Crystal	Space group	Method	Mean atomic volume [Å3/atom]
AlCuCoTi	P4mm, tetragonal	DFT-PBEsol	12.7